Q: What does r²SCAN give for a neutral O vacancy (site 4 of 5) in Sc2TiSiO7 in Cm (33-atom cell, from the pure elements) (remark: doubtful: it includes the strain energy of another functional's geometry)?
A: The energy of formation is 6.4 eV.

In the lab, Pt (Fm-3m) shows a plasma energy of 5.1 eV.
Task: estimate the LDA (VWN) result for platinum (Pt).
Answer: average DOS within approximately ±0.4 eV of the Fermi level 1.487 states/eV per atom, ħω_p (directional average) 8.934 eV and product of resistivity and electron mean free path, averaged over directions 3.433 10⁻¹⁶ Ω m²

Q: What does PET-MAD-S 1.6 (machine-learned potential) give for the (0 1 0) surface plane of cobalt ditelluride (CoTe2) in #58 (d_slab = 18.6 Å)?
A: The E_surf is 0.4 J/m^2.

Task: estimate the PET-OMat-S (machine-learned potential) result for NbReSi4 in C2/m.
Answer: K0 203 GPa